DFT results

[r2SCAN meta-GGA] rhombohedral Sr₂PdAl in R3m: E_f = -0.50 eV atom⁻¹
[PET-MAD-S 1.6 (machine-learned potential)] tetragonal YZrGe in P4/nmm: polycrystalline shear modulus in the Voigt-Reuss-Hill approximation = 44.30 GPa, polycrystalline Young's modulus (Hill) = 111.4 GPa, elastic tensor component C11 = 122.9 GPa, elastic tensor component C12 = 67.20 GPa, elastic tensor component C13 = 42.16 GPa, elastic tensor component C33 = 139.3 GPa
[HSE12s] triclinic Ag₃Br₂Cl₂ in P1̄: DOS near EF (about ±0.4 eV) = 0.265 states/eV per atom
[r²SCAN+rVV10] rhombohedral Ba₄NiO₆ in R3̄c, neutral Niᵢ, 44-atom host supercell, chemical potentials taken from the elemental phases: E_form = 1.18 eV